First-principles data

We ran PET-MAD-S 1.6 (machine-learned potential) on PbBe2Ge2 (space group P4/nmm) and found that its minimum optical phonon frequency ω_min at the Γ point (imaginary modes negative) is -47.18 1/cm. When ilmenite-type MgO3Si (+3% (0001) biaxial strain) is calculated with DFT-r2SCAN, the minimum optical phonon frequency ω_min at the Γ point (imaginary modes negative) is 273.5 1/cm. When monoclinic GeHfO8Si2 (space group Pm) is calculated with SevenNet-l3i5 (machine-learned potential), the minimum optical phonon frequency ω_min at the Γ point (imaginary modes negative) is -119.2 1/cm. We ran MACE-MPA-0 (machine-learned potential) on hexagonal AgAsCa (space group P6_3/mmc) (with the lattice vectors of CaAuAs) and found that its minimum optical phonon frequency ω_min at the Γ point (imaginary modes negative) is -36.26 1/cm.